{"compound": "GaAuLi₂(110) surface", "space_group": "F4̄3m", "system": "8.7-Å-thick slab", "method": "r2SCAN+SOC", "remark": "doubtful: it includes the strain energy of another functional's geometry", "surface energy σ [J m⁻²]": 0.88}
{"compound": "hcp metallic rhodium(101̄1) surface", "space_group": "P6₃/mmc", "system": "8.3-Å-thick slab", "method": "GGA-PBE", "surface energy σ [J m⁻²]": 2.14}
{"compound": "silicon(IV) oxide(010) surface", "space_group": "Cc", "system": "4.4-Å-thick slab", "method": "GGA-PBE", "surface energy σ [J m⁻²]": 0.55, "experiment": "SiO2 (phase not stated): mean surface energy 0.3 J/m²"}
{"compound": "B11 AgZr(001) surface", "system": "6.5-Å-thick slab", "method": "LDA", "remark": "doubtful: it includes the strain energy of another functional's geometry", "surface energy σ [J m⁻²]": 2.72}
{"compound": "Fe3PtNi2", "space_group": "C2/m", "system": "(100) surface, 3.8 Å film", "method": "GGA-PBEsol", "surface energy σ [J m⁻²]": 2.58}
{"compound": "Bi₂AlIn(112̄0) surface", "space_group": "R3̄m", "system": "4.3-Å-thick slab", "method": "GGA-PBE", "surface energy σ [J m⁻²]": 0.28}
{"compound": "Zr₃C₂(0001) surface", "space_group": "R3̄c", "system": "8.0-Å-thick slab", "method": "GGA-PBE", "remark": "doubtful: it includes the strain energy of another functional's geometry", "surface energy σ [J m⁻²]": 1.21}
{"compound": "thorium digermanide(001) surface", "space_group": "Cmcm", "system": "6.0-Å-thick slab", "method": "r²SCAN", "surface energy σ [J m⁻²]": 1.15}
{"compound": "zinc-blende InP", "space_group": "F-43m", "system": "(110) surface, 6.3 Å film", "method": "r²SCAN", "remark": "doubtful: it includes the strain energy of another functional's geometry", "surface energy σ [J m⁻²]": 0.77, "experiment": "surface energy 0.86 J/m² (single crystal, (110) face, indentation bend fracture)"}
{"compound": "Bi₃Sr(111) surface", "space_group": "Pm3̄m", "system": "14.4-Å-thick slab", "method": "revPBE+D3(BJ)", "remark": "doubtful: it includes the strain energy of another functional's geometry", "surface energy σ [J m⁻²]": 0.79}
{"compound": "CuTa(112̄0) surface", "space_group": "P6̄m2", "system": "8.4-Å-thick slab", "method": "PET-MAD-S 1.6 (machine-learned potential)", "surface energy σ [J m⁻²]": 1.89}
{"compound": "FeSi-type cobalt monosilicide(001) surface", "system": "8.9-Å-thick slab", "method": "GGA-PBEsol", "remark": "doubtful: it includes the strain energy of another functional's geometry", "surface energy σ [J m⁻²]": 2.26}
{"compound": "Cd4HgTe5", "space_group": "Imm2", "system": "(100) surface, 9.2 Å film", "method": "GGA-PBEsol", "surface energy σ [J m⁻²]": 0.25}
{"compound": "CdSrF₄(112̄0) surface", "space_group": "R3̄m", "system": "7.9-Å-thick slab", "method": "GGA-PBEsol", "surface energy σ [J m⁻²]": 0.48}
{"compound": "geikielite (magnesium titanium trioxide)", "system": "(0001) surface plane, 4.6-Å-thick slab", "method": "PBE+U", "remark": "doubtful: it includes the strain energy of another functional's geometry", "surface energy σ [J m⁻²]": 1.03}
{"compound": "ZnCdSe₂(112̄0) surface", "space_group": "R3m", "system": "16.8-Å-thick slab", "method": "PET-OMat-S+D3(BJ) (machine-learned potential)", "surface energy σ [J m⁻²]": 0.44}